First-principles data

Task: estimate the DFT-r2SCAN result for ScPdAs (#189).
Answer: Sc 3d PDOS at E$_F$ (states/eV/Sc atom) 0.28, Pd 4d PDOS at E$_F$ (states/eV/Pd atom) 0.043, As 4s PDOS at E$_F$ (states/eV/As atom) 0.003 and As 4p PDOS at E$_F$ (states/eV/As atom) 0.050

Q: What does r²SCAN+rVV10 give for Rb$_3$Ag$_2$MgBr$_9$ (#164)?
A: The principal EFG component V$_{zz}$ at the Ag site is -0.42 ×10²¹ V/m², the (V$_{xx}$ − V$_{yy}$)/V$_{zz}$ at the Ag site is 0.00, the principal EFG component V$_{zz}$ at the Mg site is -0.09 ×10²¹ V/m², the (V$_{xx}$ − V$_{yy}$)/V$_{zz}$ at the Mg site is 0.00, the unsigned quadrupole coupling constant (QCC) of Mg is 0.409 MHz and the highest Mg NQR frequency is 0.123 MHz.